DFT results

K2OsO2Cl4 (space group I4/mmm), 189Os Mössbauer spectrum / r²SCAN / isomer shift δ at the Os site referred to the iridium-189 source: -0.45 mm/s
Na2Mg2RuH8 (space group Pbam) / r²SCAN / electron effective mass along c: 0.46 m_e / effective electron mass in the a direction: 0.70 m_e / b-axis electron effective mass: 9.5 m_e
Mn3WO6 (space group R-3) / r2SCAN+U / magnitude of ms(Mn) with SOC: 4.14 μ_B
C6H12O6 (space group P-1, no. 2) / r2SCAN+rVV10 / minimum H–O interatomic distance: 0.98 angstrom / minimum C–H interatomic distance: 1.10 angstrom
Pr3Sb5O12 (space group I-43m, no. 217) / r²SCAN / elastic stiffness C11: 122 GPa / elastic stiffness C12: 31.3 GPa / elastic stiffness C44: 38.3 GPa
Ra2NiPoO6 (space group R-3m, no. 166) / r2SCAN+U / net spin moment: 0.00 μB/atom
PrH2I (space group R-3m, no. 166) / r2SCAN+rVV10 / minimum Pr–H interatomic distance: 2.34 angstrom / minimum Pr–I interatomic distance: 3.22 angstrom
AcGaF6 (space group R-3m, no. 166) / r²SCAN / formation energy per atom: -3.74 eV per atom
ZnIn2Se2S2 (space group C2, no. 5) / r2SCAN+rVV10 / cell volume per atom: 25.2 Å³ per atom
AgNiTe2 (space group R-3m) / r²SCAN / mean Bader basin volume V_Bader of Ag: 20.5 Å^3 / mean Bader basin volume V_Bader of Ni: 12.6 Å^3 / mean Bader basin volume V_Bader of Te: 27.1 Å^3
TlCuUTe4 (space group P21/m, no. 11) / r2SCAN+rVV10 / N_6s(EF) of Tl in states/(eV·Tl atom): 0.024 / N_6p(EF) of Tl in states/(eV·Tl atom): 0.018 / N_3d(EF) of Cu in states/(eV·Cu atom): 0.098 / N_6d(EF) of U in states/(eV·U atom): 0.066 / N_5f(EF) of U in states/(eV·U atom): 0.42 / N_5s(EF) of Te in states/(eV·Te atom): 0.007
BaYCu2O5 (space group P4/mmm, no. 123) / r²SCAN / free-carrier plasma frequency: 0.35 eV / √⟨v_F²⟩: 1.41 ×10⁵ m/s / ρλ: 624 ×10⁻¹⁶ Ω m² / lowest Drude plasma frequency: 0.09 eV / maximum plasma frequency: 0.42 eV / ρλ along the most favorable axis: 429 ×10⁻¹⁶ Ω m²
PdAg12Au3 (space group P4/mmm, no. 123) / r²SCAN / minimum Ag–Ag interatomic distance: 2.86 angstrom / minimum Pd–Ag interatomic distance: 2.86 angstrom / minimum Ag–Au interatomic distance: 2.90 angstrom
Ce3Au3Sb4 (space group I-43d) / r2SCAN+rVV10 / cell volume per atom: 25.6 Å³ per atom
C3H5KN4O3S (space group P21/c) / r2SCAN+rVV10 shifted to the HSE06 gap / index of refraction at 589 nm along a principal axis tilted 20° from a: 1.55 / refractive index nb at 589 nm: 1.65 / RI at 589 nm (39° from the c axis): 1.67
Na4AlCr3O8 (space group R-3m, no. 166) / r2SCAN+U / conduction-band effective mass: 1.80 m_e
BaPd4Ag2 (space group I4/mmm, no. 139) / r²SCAN / wavelength at the reflectance minimum: 510 nm / reflectivity at the dip: 42 %
Y2Ir3Al9 (space group Cmcm, no. 63) / r²SCAN / average Bader charge of Y: 1.57 e / average Bader charge of Ir: -5.13 e / average Bader charge of Al: 1.36 e
MnFeGa (space group Pnma, no. 62) / r²SCAN / mean Bader basin volume V_Bader of Mn: 12.0 Å^3 / mean Bader basin volume V_Bader of Fe: 12.9 Å^3 / mean Bader basin volume V_Bader of Ga: 14.4 Å^3
lanthanum trialuminide (space group P63/mmc, no. 194) / r²SCAN / CIELAB lightness L*: 84 / a* (CIELAB colour): 2 / colour coordinate b*: 1 / C* (CIELAB color): 2
YSc2N3 (space group Immm, no. 71) / r²SCAN / Pugh's ratio B/G: 1.32 / longitudinal sound velocity: 8.93 km s⁻¹ / shear-wave speed cs: 5.48 km s⁻¹ / Debye sound velocity vD: 6.05 km s⁻¹ / θD: 776 K / κph,min: 2.1 W/m·K
C7H6FNS (space group P-1, no. 2) / HSE06 / calculated Eg^dir: 3.20 eV / calculated fundamental gap including spin–orbit effects: 2.89 eV
RbKCd3O4 (space group Cm) / r2SCAN shifted to the HSE06 gap / long-wavelength refractive index: 2.00 / optical permittivity ε_opt: 3.98 / 589 nm refractive index: 2.25 / Δn (long-wavelength limit): 0.075 / 589 nm birefringence: 0.105 / optical absorption edge at 1 μm⁻¹ (direct transitions only): 1.78 eV
Ba6AgO2 (space group C2/c, no. 15) / r2SCAN+rVV10 / EFG Vzz (O): -0.62 ×10²¹ V/m² / quadrupole asymmetry parameter for oxygen: 0.83 / abs(CQ) for O: 0.382 MHz / highest-frequency O NQR line: 0.104 MHz